DFT results

We ran PBE on GdPt8 (I4/mmm) and found that its formation energy is -0.38 eV per atom.
When double perovskite Sr2ZnMoO6 (I4/m) is calculated with PBE, the formation energy is -2.34 eV per atom.
We ran r2SCAN on GdZnSi (I-4m2) and found that its formation energy is -0.66 eV per atom.
We ran r2SCAN+rVV10 on Co3TiSe4 (P-4) and found that its formation energy is -0.54 eV per atom.
We ran r2SCAN on TiCuGe (P63/mmc) and found that its formation energy is -0.41 eV per atom.
When CrAsO3 (Pnma) is calculated with r2SCAN+rVV10, the formation energy is -1.77 eV per atom.
We ran r2SCAN on VNiSn (P63/mmc) and found that its formation energy is -0.14 eV per atom.
When CoO(OH) (R3m) is calculated with r2SCAN+rVV10, the formation energy is -1.29 eV per atom.
We ran r2SCAN on Hf3SbN (Cmcm) and found that its formation energy is -1.08 eV per atom.
When K2PdS6 (P42/m) is calculated with r2SCAN+rVV10, the formation energy is -0.65 eV per atom.
We ran PBE+U on BaMn3O4 (Pmn21) and found that its formation energy is -2.21 eV per atom.
When PbAl2O4 (P63) is calculated with PBE, the formation energy is -2.44 eV per atom.
When ScAlSe3 (R3c) is calculated with r2SCAN, the formation energy is -1.38 eV per atom.
We ran r2SCAN on BeGa2Te4 (I-4) and found that its formation energy is -0.43 eV per atom.
When Li2Mg8Sn5 (Imm2) is calculated with PBE, the formation energy is -0.20 eV per atom.
We ran r2SCAN+rVV10 on layered perovskite Rb2MgF4 and found that its formation energy is -3.42 eV per atom.